DFT results

PBE gives ZnMgSSe(11-20) (P3m1, no. 156) (thickness t = 16.1 Å) a mean nearest-neighbour (NN) spacing of 2.413 Å, a film thickness measured between the outermost atomic centers of 14.89 Å and a separation of the closest pair of atoms of 2.289 Å.

As measured, bulk MgO (NaCl type, Fm-3m) has a band gap of 8.0 eV. r2SCAN+D4 predicts that B1 magnesium oxide(110) (thickness t = 9.0 Å) has a theoretical energy band gap of 2.7 eV.